Computed values

## Mg<sub>2</sub>CdZnO<sub>4</sub>(1 1 0) surface (P4mm, No. 99), film 6.6 angstroms in thickness
GGA-PBE results
VBM depth below vacuum: 4.68 eV

## Ba<sub>2</sub>TaSnO<sub>6</sub> (Fm-3m, No. 225)
GGA-PBEsol results
crystal density: 7.460 g/cm^3
mean nearest-neighbour (NN) spacing: 2.210 angstrom
a-axis length: 8.419 angstrom
average distance d<sub>avg</sub> from Sn to the 6 nearest atoms: 2.220 angstrom
average distance d<sub>avg</sub> from Ta to the 6 nearest atoms: 1.989 angstrom

## InGaAlAs<sub>3</sub>(11-20) surface (P3m1, No. 156), film 8.2 angstroms in thickness
PET-OMat-S (machine-learned potential) results
specific surface energy: 0.51 J/m²

## Li<sub>5</sub>Sn<sub>2</sub>(0001) surface (R-3m, No. 166), film 6.6 angstroms in thickness
LDA (VWN) results
remark: doubtful: it includes the strain energy of another functional's geometry
specific surface energy: 0.78 J/m²

## ScInN<sub>2</sub>(1 0 0) surface (C2/m, No. 12), film 20.6 angstroms in thickness
MACE-MPA-0 (machine-learned potential) results
specific surface energy: 0.82 J/m²

## rutile MnF<sub>2</sub>, Se<sub>F</sub> defect, 1 of 16 replaced
GGA-PBEsol results
remark: doubtful
lattice volume change on a per-atom basis: 3.141 %

## NbSi3C4 (R3m), (11-20) surface, 7.8 Å film
r2SCAN+rVV10 results
density of states within about 0.2 eV of the Fermi energy: 0.171 states/eV per atom

## ScAgGe (P31m, No. 157)
r²SCAN results
a-axis length: 6.883 angstrom
c: 4.031 angstrom